Nb [Pm3̄m], nonmagnetic calculation; DFT (r2SCAN); formation energy: 0.06 eV atom⁻¹
AgSbTe2 [R-3m]; r²SCAN+rVV10; formation energy: -0.10 eV atom⁻¹ [experiment: AgSbTe2 (Fm-3m): formation enthalpy = -44.5 kJ/mol (298 K, EMF)]